Calculated properties

With WC, we obtain for substitutional N on the O site (N_O) (1-fold site) in CdSeO3 (space group Pnma) (4.17% N) a net spin moment of the cell of 1 μB and a largest spin moment on one atom of 0.684 μB.
With HSE06@PBE, we obtain for the (001) surface plane of rutile HfO2 (space group P4_2/mnm) (14.6 Å film) an electron affinity of 1.6 eV. In experiments on HfO2 (phase not stated), the electron affinity is 2.5 eV.
Calculations on the (010) surface plane of Ba2CuO3 (space group Immm) (8.2 Å film) with DFT (PBEsol) yield an ionization energy of 3.1 eV.
With RPBE, we obtain for the (111) surface plane of Ru3Sb (space group Pm-3m) (9.0 Å film) a density of states within about 0.2 eV of the Fermi level of 1.629 states/eV per atom.